Calculations on BaAlCu<sub>2</sub> (No. 160) with SevenNet-l3i5 (machine-learned potential) yield a shear modulus (Hill average) of 17.52 GPa, a Young's modulus (Hill average) of 46.56 GPa, an elastic constant C11 of 94.70 GPa, an elastic constant C12 of 42.05 GPa, an elastic constant C13 of 17.28 GPa and an elastic constant C33 of 74.27 GPa.